YIrAl4 (Cmcm)
functional: r2SCAN meta-GGA
average volume per atom: 18.2 A^3/atom